Calculated properties

Crystal & Symmetry & System & Method & Remark & Result \\
\hline
Sr-doped monoclinic HfO₂ (P21/c) with Sr on 6.25% of cation sites and charge-compensating vacancies on 3.12% of O sites & - & on a (001) polar-phase template at +2% epitaxial strain, in its own energetically favored orientation, one Hf₃₀Sr₂O₆₂ quasirandom configuration & r2SCAN+rVV10 & not checked against measurements & energy relative to the polar o-phase (Pca2_1) film -34.2 meV per formula unit \\
an N vacancy near the interface of Si3N4 on GaN(1-100) & - & 2.5 Å into the amorphous Si3N4 from interface 2, at a site bonded to 3 Si, Fermi level at the VBM of GaN, against N2 molecules & hybrid DFT (HSE06) & one site in one model; not converged with the cell's size; not checked against measurements & E_f (q = +3) -2.90 eV \\
the reaction TiI2* → TiI* + I* on Si/Ti-terminated Ti5Si3(0001) & - & - & harmonic transition-state theory on optB88-vdW//rev-vdW-DF2 & the same calculation in rev-vdW-DF2 missed its lab check on barriers & log₁₀ of the forward rate constant kf (s⁻¹) at 200 °C 11.7; log₁₀ of the forward rate constant kf (s⁻¹) at 300 °C 11.8; log₁₀ of the forward rate constant kf (s⁻¹) at 400 °C 11.9 \\
alpha-Al2O3 & R-3c & Mg on Al's site next to Zn on Al's site, charge -1, spin 1/2, about C1 symmetry, nucleus: Mg with 6 O at 1.93 to 2.09 Å, part of the defect, 1.98 Å from the atom with the most spin & DD-PBE0 on HSE06 geometries & HSE06, which gave the structure, may spread the hole too far & net spin within the atom's Voronoi cell -0.001 electrons \\
the gas-phase protolysis In(CH3)2I + HI → In(CH3)I2 + CH4 & - & - & CCSD(T)//ωB97X-D3(BJ) & the same calculation in ωB97M-V missed its lab check on activation energies; its basis overbinds saddles with such heavy atoms, so the barrier is probably too low & enthalpic barrier at 298 K from infinitely separated reactants along the singlet reaction path 28.0 kJ mol⁻¹ \\
H adsorbed on clean Mo(100), coverage 2.5 nm⁻² & - & cell area 0.79 nm² & rev-vdW-DF2//r2SCAN+rVV10 & r2SCAN+rVV10 missed its lab check on level shifts; r2SCAN+rVV10's magnetism here may be an artefact & WF 4.61 eV; ΔΦ relative to the unmodified surface 0.25 eV \\
tetragonal P42/nmc Hf₀.₅Zr₀.₅O₂ with Sr substituting 6.25% of the cation sites and charge-compensating vacancies on 3.12% of the O sites & - & on a (001) polar-phase template at -2% epitaxial strain, in its own energetically favored orientation, one Hf₁₅Zr₁₅Sr₂O₆₂ quasirandom configuration & DFT (LDA) & the same calculation in r2SCAN+rVV10 missed its lab check; the tetragonal cell is distorted, and is tetragonal only on average & energy relative to the polar o-phase (Pca2_1) film -32.4 meV per formula unit \\
monoclinic hafnium oxide & P2₁/c, no. 14 & pair made of a hydrogen interstitial defect and scandium replacing hafnium (Hᵢ–Sc(Hf)), charge -1, spin 1/2, about C1 symmetry, nucleus: Hf with 7 O at 2.04 to 2.26 Å, 5.79 Å from the atom with the most spin & hybrid DFT (HSE06) & hardly checked against measurements for such a metal; this charge is never the stable one; the orbital term is left out, and may be large; the isotropic part lacks core polarization & ¹⁷⁷Hf isotropic hyperfine parameter a_iso 22.1 MHz; ¹⁷⁷Hf anisotropic hyperfine parameter b (A∥ = a + 2b) -0.48 MHz \\
ZrN & Fm-3m & Ga migration by the interstitial mechanism & RPBE on r2SCAN geometries & not checked against measurements & migration barrier in all three dimensions 2.79 eV; formation energy of the highest transition state for Ga migration, referenced to bulk Ga 10.70 eV; energy of the true interstitial relative to the lowest-energy configuration, in which it occupies a host site 2.06 eV; diffusion barrier between interstitial sites, excluding paths that rest on a host atom's site 0.74 eV \\
amorphous 2:1:1 indium-gallium-zinc oxide & - & O atom (bonded to 2 In and 2 Zn; to 2 In, 1 Ga and 1 Zn without the defect; 2.41 Å from the defect) at interstitial H (charge +1; as a hydroxyl; nearest metals Zn at 2.5 Å, In at 2.6 Å, Zn at 2.7 Å, Ga at 2.9 Å and Zn at 2.9 Å) & HSE06 on r2SCAN geometries & such values missed their lab check; a learned potential made the glass; includes a lasting rearrangement of the glass & C_Q(¹⁷O) -0.63 MHz \\
RuCp2 adsorbed on bare β-Mo2N(001) & - & 0.69 intact molecules per nm² & rev-vdW-DF2 & the same calculation in r2SCAN+rVV10 missed its lab check; partly dissociated, with a bond stretched by over 18%; the surface is metastable, as it has a lower form & energy of adsorption, negative when adsorption is favorable -2.32 eV \\
non-crystalline Ga-Zn oxide of metal composition Ga:Zn = 1:1 & - & Zn atom (bonded to 4 O; 3.19 Å from the defect) at an O vacancy (charge +2; the missing O was bonded to 1 Ga and 2 Zn; nearest metals Ga at 2.3 Å, Zn at 2.4 Å, Zn at 2.9 Å, Ga at 2.9 Å and Ga at 3.1 Å) & HSE06 on r2SCAN geometries & such values missed their lab check; a learned potential made the glass & electric quadrupole interaction constant C_Q(⁶⁷Zn) 10.9 MHz \\
4H-SiC & P63mc & Ti on Si's site next to interstitial N, 4H polytype, charge -1, on the Si site with 4 C at 1.88 to 1.89 Å and the C site with 4 Si at 1.88 to 1.90 Å, atom: Ti with 1 N at 1.83 Å and 4 C at 2.03 to 2.10 Å, part of the defect & r2SCAN ΔSCF & such values missed their lab check, which had only other elements & Ti 2p BE shift referenced to the titanium-on-silicon defect with charge 0 -1.40 eV; initial-state contribution to the Ti 2p core-level shift relative to substitutional Ti on the Si site in charge state 0 -1.39 eV; core-hole screening contribution to the Ti 2p binding-energy shift with respect to substitutional Ti_Si with charge 0 -0.01 eV \\
non-crystalline In-Zn oxide of metal composition In:Zn = 2:1 & - & O atom (of a hydroxyl; neighbours Zn at 2.13 Å (which has 5 O), In at 2.17 Å (6 O), In at 2.27 Å (6 O); H at 0.978 Å; 0.98 Å from the defect) at interstitial H (charge +1; as a hydroxyl; nearest metals Zn at 2.4 Å, In at 2.5 Å, Zn at 2.5 Å, In at 2.9 Å and Zn at 3.1 Å) & r2SCAN with half a core hole & such values missed their lab check; a learned potential made the glass & O K-edge onset energy relative to that of the same atom in the defect-free cell 2.11 eV; defect-induced shift of the same atom's O K-edge absorption centroid 1.29 eV \\
W–O bond cleavage in WO₂(OH)-OWO₂OH (a cluster model of WO₃) by Cl⁻ in aqueous solution & - & 3 additional explicit H₂O, etchant at 1 mol L⁻¹, path starting with binding of the new group at the metal center & r2SCAN-D4/SMD//B3LYP-D4 & this method missed its lab check; no saddle was found, so a constrained structure stands in for it; includes the metal's uptake of water; the metal may hold too few waters; forms with a further bridge, which can be much lower, were left out & G(TS2) − G(separated reactants) for the W–O bond-breaking step at 25 °C -13.8 kJ mol⁻¹ \\
an extra Ni atom in amorphous HfSiO4 & - & charge -1, mean over cells' lowest sites & DFT (r2SCAN) & this method missed its lab check; a learned potential made the glass & shortest Ni–X distance (X = any atom) 1.96 Å \\